First-principles data

According to HISS, Mg on Zn's site next to Zn on Ga's site in InGaZnO4 (space group P2/m) (with its cations ordered, net spin 1 μB at charge 0 and 0 μB at charge -1) (remark: this method missed its lab check) has a (0/−) defect level above the top of the valence band of 1.15 eV and a (0/−) defect level below the bottom of the conduction band of 2.90 eV. According to HSE06, a defect pair of Ga-site Al and Ga-site Ca (AlGa–CaGa) in alpha-gallium(III) nitride (charge 0, spin 1/2, about C1 symmetry, nucleus: Ga with 4 N at 1.92 to 1.98 Å, 1.98 Å from the atom with the most spin) (remark: the isotropic part lacks core polarization) has an isotropic hf interaction constant a of ⁶⁹Ga of -83.3 MHz and a ⁶⁹Ga anisotropic hyperfine parameter b (A∥ = a + 2b) of -2.02 MHz. At the PBEsol on rescaled r²SCAN geometries level, an extra Ar atom in amorphous Ru50Ta50 (mean over cells, most stable site half filled in equilibrium with ideal Ar gas) (remark: not checked against measurements; a site's energy may be too low, if the glass itself settled; a most stable site has a host atom moved to another place, and a lower one may have been missed; a learned potential made the glass) shows a log10 of the gas pressure in bar at 25 °C of 108.7, a log10 of the gas pressure in bar at 100 °C of 88.2 and a log10 of the gas pressure in bar at 400 °C of 51.8. According to r²SCAN, an O atom (bonded to 3 Ga; 2.32 Å from the defect) at an O vacancy holding one H (charge -1; as H on metal; the missing O was bonded to 3 Ga; nearest metals Ga at 1.7 Å, Ga at 1.7 Å, Ga at 2.0 Å, Ga at 3.3 Å and Ga at 3.3 Å) in amorphous Ga2O3 (remark: such values missed their lab check; a learned potential made the glass; metals trap two of the electrons) has a ¹⁷O C_Q of 6.46 MHz and an EFG tensor asymmetry of 0.76. According to r²SCAN+rVV10, the band of the antisymmetric C-H stretch of CH3 bonded to O (2 modes per cell) at the reacting site after the step O-H* + Hf(MeCp)2Me(OMe) → O-Hf(MeCp)Me(OMe)* + MeCpH on Q³ α-cristobalite SiO2(101) surface (4.9 SiOH nm⁻²) (1.6 nm² per periodic cell) (remark: not checked against measurements; the product may have lower forms) has an integrated IR absorption intensity per cell, polarised along the surface normal of 17 km/mol. At the ωB97M-V//r²SCAN+rVV10 level, the ligand transfer F* + NbCl5 → Cl* + NbFCl4, which hands Cl to a top Al atom (originally bonded to 2 O and 2 F) on amorphous Al2O3 film surface carrying 7.2 fluorine atoms per nm² (1.11 nm² slab cell) (remark: not checked against measurements; one patch of a glass that a learned potential made; the surface is metastable, as it has a lower form) shows an adsorption energy before reaction (negative if bound) of -1.50 eV, a reaction energy from the separated reactants to the separated products of -0.08 eV, a ΔE from separated reactants to adsorbed products, prior to desorption of -1.00 eV and a product desorption energy of 0.93 eV. According to r²SCAN, a defect pair of Al-site B and Al-site Si (BAl–SiAl) in 2H-aluminum nitride (charge 0, C1 symmetry, local vibrational mode: the 3rd highest of 3, mostly of atoms other than the defect's B and Si, in a phonon gap) has a squared amplitude of the normalised mass-weighted eigenvector on one N atom at a distance of 1.79 Å from the defect Si of 0.02. According to r²SCAN+rVV10, I-for-H exchanged 4H-SiC(0001) (12.2 per nm²) starting from one H on every top Si (0.98 nm² slab cell) (remark: a rebuilt layer, which a real surface needn't reach; on the hexagonally stacked one of this polytype's two terraces) has a number of cleaved back bonds in the supercell of 6.